| Compound | System | Theory | Remark | Result |
|---|---|---|---|---|
| a-HfO2 with a surface OH coverage of 6.7 per nm² | reaction C4H7O2* + H2O → nPrCOOH + OH* at a full inhibitor layer of butanoic acid (bound by nPrCOOH + OH* → C4H7O2* + H2O; 5.0 per nm²), 1.19 nm² supercell | HSE06-D3(BJ)//r²SCAN+rVV10 | r2SCAN+rVV10 missed its lab check on layers' densities and losses; one patch of a glass that a learned potential made | reaction energy (from the separated reactants to the separated products) 1.27 eV |
| bare W(110) slab | reaction [C4H9S]* + MoCp2H2 → H* + [C4H9S]MoH(C5H5)2 (MoCp2H2 = bis(cyclopentadienyl)dihydridomolybdenum) at a full inhibitor layer of butanethiol (bound by BuSH → C4H9S* + ½ H2; 6.1 per nm²), less one molecule per cell,, 1.48 nm² supercell | rev-vdW-DF2//r²SCAN+rVV10 | not checked against measurements; other bonds change too; the reference layer relaxed to a lower form | reaction energy (from the separated reactants to the adsorbed products) 1.62 eV; reaction energy (from the separated reactants to the separated products) 1.64 eV |
| bare Cu(111) slab | reaction CCTBA → Co2(CO)5(C6H10)* + CO* (CCTBA = dicobalt hexacarbonyl tert-butylacetylene) at a full inhibitor layer of aniline (bound by aniline → C6H6N* + ½ H2; 5.4 per nm²), 1.48 nm² supercell | rev-vdW-DF2//r²SCAN+rVV10 | not checked against measurements; a product has no bond to the surface, and might desorb; a surface atom is drawn up, over an unknown barrier | reaction energy (from the separated reactants to the adsorbed products) 1.20 eV |
| a-SiO2 with a surface OH coverage of 4.1 per nm² | reaction Si(OH)(OtBu)3 → C12H27O4Si* + H* (by O-H scission, and then H2O leaves to the gas; Si(OH)(OtBu)3 = tris(tert-butoxy)(hydroxy)silane) at a full inhibitor layer of (dimethylamino)trimethylsilane (bound by SiMe3(NMe2) + H* → SiC3H9* + C2H7N; 2.8 per nm²), 1.45 nm² supercell | ωB97M-V//r²SCAN+rVV10 | not checked against measurements; one patch of a glass that a learned potential made; the slab has a lower form | reaction energy (from the separated reactants to the adsorbed products) 1.53 eV; reaction energy (from the separated reactants to the separated products) 1.69 eV |
| clean (100)-oriented TiN surface | reaction [C3H7O]* + MoO2Cl2 → Cl* + [C3H7O]MoO2Cl at a full inhibitor layer of isopropanol (bound by iPrOH → C3H7O* + ½ H2; 5.0 per nm²), 1.78 nm² supercell | r²SCAN+rVV10 | not checked against measurements | reaction energy (from the separated reactants to the separated products) 0.20 eV |